Compound; Symmetry; Case; Functional; Remark; Result
Sn(OH)₂ + Cl channel of gas-phase SnCl(OH)₂ dissociation; -; -; B2GP-PLYP-D3(BJ)//ωB97X-D3(BJ); not checked against measurements; BDE at 0 K 1.71 eV
amorphous In-Zn oxide (In:Zn = 1:3); -; "Zn atom (bonded to 4 O; 2.16 Å from the defect) at interstitial H (charge -1; as a hydroxyl; nearest metals Zn at 2.2 Å, Zn at 2.3 Å, In at 2.5 Å, In at 2.6 Å and In at 2.6 Å)"; HSE06 on r2SCAN geometries; "such values missed their lab check; a learned potential made the glass; it may ionize in a larger cell; metals trap two of the electrons, and in HSE06 such forms are almost never as stable as charge +1; includes a lasting rearrangement of the glass"; C_Q(⁶⁷Zn) 18.1 MHz
monoclinic ZrO₂; P2₁/c; Cr on the Zr site (Cr_Zr), ground-state structure at each charge state q; HSE06; not checked against measurements; "relaxation volume at charge -1, Fermi level at the top of the valence band -3.3 Å^3; defect relaxation volume in charge state -1 at E_F = E_CBM -2.7 Å^3"
an O vacancy near the interface of amorphous HfO2 on monolayer WS2; -; 1.1 Å into the amorphous HfO2 from interface 1, total charge +1, reaction: H in the O vacancy → the vacancy + H on a nearby anion; r2SCAN+rVV10; "one path at one site in one model; a lower spin state wasn't relaxed; not checked against measurements"; "E_a,fwd 2.84 eV; reverse energy barrier 0.70 eV; ΔE = E_final − E_initial 2.14 eV"
amorphous In-Ga-Zn-O (In:Ga:Zn = 4:2:3); -; O atom (bonded to 1 In and 2 Ga at 1.84 to 2.23 Å), pristine, quenched model 4; HSE06 on r2SCAN geometries; "such values missed their lab check; a learned potential made the glass; the sign means little, as η is near 1"; ¹⁷O quadrupole coupling constant (C_Q) 5.51 MHz
m-HfO₂; -; Au on the Hf site (Au_Hf), charge -2, spin 1/2, about C1 symmetry, nucleus: Hf with 7 O at 2.05 to 2.29 Å, 3.04 Å from the atom with the most spin; HSE06; "hardly checked against measurements for such a metal; the isotropic part lacks core polarization"; "principal component of A(¹⁷⁷Hf) with the smallest absolute value -4.87 MHz; ¹⁷⁷Hf principal hyperfine coupling constant (middle by magnitude) -5.27 MHz; ¹⁷⁷Hf HFC principal value A_ii (greatest in magnitude) -5.79 MHz"
reaction MoO(PhMe)* → Mo(PhMe)* + O* on Mo(110); -; -; optB88-vdW//rev-vdW-DF2; this method puts whole depositions too far uphill; reaction energy for separately adsorbed reactants and products -0.16 eV
the reaction Mo(NH3)(CO)3* → Mo(CO)3* + NH3* on Mo/N-terminated β-Mo2N(001); -; -; harmonic transition-state theory on RPBE//rev-vdW-DF2; the program warned about an electronic state; base-10 logarithm of the per-site reverse rate constant in s⁻¹ at 300 °C and unit coverages 10.2
a-Si₂N₂O with NH₂, OH and NH surface densities of 1.7, 3.4 and 3.4 nm⁻²; -; reaction O-H* + PCl3 → O-PCl2* + HCl, 1.18 nm² of surface per supercell; optB88-vdW//r2SCAN+rVV10; "r2SCAN+rVV10 missed its lab check on barriers; its edge-sharing tetrahedra may be unusually reactive; one patch of a glass that a learned potential made; the slab has a lower form"; "activation energy from the adsorbed state 0.96 eV; saddle-point energy relative to the isolated reactants 0.29 eV"
α-cristobalite SiO₂ (101) with silanol number α_OH = 4.9 nm⁻² (single silanols); -; "C atom (in C10H31N5Ta; bonded to 3 H and N; one of 10 alike) of reacted Ta(NMe2)5 (turned into C10H31N5Ta (with H from the slab, on O)), surface coverage 0.61 nm⁻²"; r2SCAN+rVV10; other products may be lower; "shortest C–H bond length 1.09 Å; distance from C to its farthest bonded H neighbor 1.10 Å; C–N bond length 1.46 Å; height z (z = 0 at the top heavy atom of the adsorbate-free surface) 3.1 Å"
the reaction MoH2(Cp)* → MoH(Cp)* + H* on Si-terminated hexagonal MoSi2(10-11); -; -; r2SCAN+rVV10//rev-vdW-DF2; this method puts whole depositions too far uphill; reaction energy for separately adsorbed reactants and products -0.27 eV
reaction Ir(EtCp)(chd)* + O* → Ir(cyclo[CH2CHCHCHCHCH])(EtCp)* + OH* on Ir(111) precovered with 7.4 O per nm²; -; 1.61 nm² cell, chd: 1,3-cyclohexadiene; rev-vdW-DF2; the barrier may be too high, as the path starts above the reactants' lowest state; "C-H separation at the saddle point for the dissociating bond 1.20 Å; hydrogen-oxygen distance in the activated complex (bond being formed) 1.50 Å; magnitude of the TS imaginary frequency with the slab atoms held fixed 229 cm^-1; total net Bader charge of the adsorbed species in the TS geometry 0.10 e; zero-point vibrational energy correction to the forward reaction barrier -0.09 eV"
gaseous YF; -; name: yttrium monofluoride; r2SCAN-D4//ωB97X-D3(BJ); -; ionization energy (adiabatic) 6.19 eV
Al on Ti's site in amorphous Ti42C17N41; -; mean over sites; RPBE on r2SCAN geometries; "not checked against measurements; a learned potential made the glass"; substitution energy relative to bulk Al and bulk Ti 1.56 eV
clean copper (111) surface; -; "reaction Hf(NMe2)4 → C8H23HfN4* + H* (by C-H scission; Hf(NMe2)4 = tetrakis(dimethylamido)hafnium) at a full inhibitor layer of ethanol (bound by EtOH → C2H5O* + ½ H2; 4.7 per nm²), supercell area 1.48 nm², p_gas = 10 Pa"; transition-state theory on optB88-vdW//r2SCAN+rVV10; "not checked against measurements; a product has no bond to the surface, and might desorb; assumes that the H is carried off; no saddle was found; the inhibitors move aside, over an unknown barrier; the products lie above the transition state; with estimated vibrations"; "common logarithm of the net per-site reaction rate in s⁻¹ at 150 °C, competition from other reactions ignored -11.7; common logarithm of the net per-site reaction rate in s⁻¹ at 250 °C, competition from other reactions ignored -10.4; common logarithm of the net per-site reaction rate in s⁻¹ at 350 °C, competition from other reactions ignored -9.5"
AlTi; P4/mmm; freestanding [001]-oriented nanowire, 0.45 nm in diameter,, indices of the four-atom cell, 4 atoms per repeat, as Al2Ti2; RPBE on rescaled r2SCAN geometries; this method missed its lab check on elements' work functions; Φ 3.33 eV
(2×1)-reconstructed Si(100) carrying one F on every dimer atom; -; "etch step (*Ge)(*Si)(*SiF)SiF + HF(g) → (*Ge)(*Si)SiF2 + *SiHF (HF breaking the Si-Si dimer bond; Ge in place of one of the site's Si neighbours), periodic surface cell, 1.18 nm² in area"; r2SCAN+rVV10; not checked against measurements; "pre-reaction adsorption energy, negative for a bound state -0.42 eV; product energy with respect to the separated reactants -1.70 eV"
bare α-Al2O3(0001); -; Cl atom (bonded to Al, and to Al of the surface) of intact adsorbed AlMe2Cl, coverage 0.73 per nm²; r2SCAN ΔSCF on r2SCAN+rVV10 geometries; its lab check passed, but had no case like this; Cl 2p3/2 XPS peak position on a binding-energy scale zeroed at the adsorbate-free surface's vacuum level and calibrated with one measured line 204.90 eV
the gas-phase reaction Ti(OMe)3(OtBu) → Ti(OH)(OMe)3 + Me2C=CH2; -; -; transition-state theory on ωB97M-V//PBE0-D3(BJ); not checked against measurements; "log10 of the high-pressure-limit rate constant in s⁻¹ at 200 °C -11.4; log10 of the high-pressure-limit rate constant in s⁻¹ at 300 °C -7.0; log10 of the high-pressure-limit rate constant in s⁻¹ at 400 °C -3.9"
Mo₅SiB₂; I4/mcm; r²SCAN geometry; GGA-PBEsol; -; Fermi velocity averaged over the Fermi surface 4.40 ×10⁵ m/s
Cl–Cr pair (neutral atoms, isolated); -; energetically lowest electronic state obtained; scalar-relativistic r2SCAN; -; "energy of the next electron configuration found above the lowest at 0.25 Å separation 0.39 eV; energy of the next electron configuration found above the lowest at 0.3 Å separation 0.90 eV; energy of the next electron configuration found above the lowest at 0.35 Å separation 0.22 eV; energy of the next electron configuration found above the lowest at 0.7 Å separation 0.22 eV; energy of the next electron configuration found above the lowest at 0.8 Å separation 0.46 eV; energy of the next electron configuration found above the lowest at 0.9 Å separation 0.44 eV"
rutile SnO2; P42/mnm; N on O's site, charge +1, spin 1, about Cs symmetry, nucleus: Sn with 5 O at 2.00 to 2.07 Å and 1 N at 2.16 Å, 2.16 Å from the atom with the most spin; HSE06; "this charge is never the stable one; the isotropic part lacks core polarization"; "smallest-magnitude ¹¹⁹Sn A-tensor principal component 196 MHz; intermediate-magnitude principal value of the ¹¹⁹Sn hyperfine tensor 196 MHz; largest-magnitude ¹¹⁹Sn A-tensor principal component 201 MHz"
the (21-34) twin boundary in WC-type TaN; -; -; GGA-PBEsol; "not checked against measurements; a lower structure may exist"; GBE (grain boundary energy) 3.245 J m⁻²
3.12 cat.% Al + 3.12 cat.% Sc co-doped tetragonal ZrO₂ (P42/nmc) with compensating O vacancies on 1.56% of O sites; -; zero pressure, one Zr₃₀AlScO₆₃ SQS; GGA-PBEsol; not checked against measurements; ⟨ε_∞⟩ 5.50